DFT results

V2Mo2O7 (C2/m); DFT (r2SCAN); mean bond length between the Mo site and its 5 nearest neighbours: 1.970 angstrom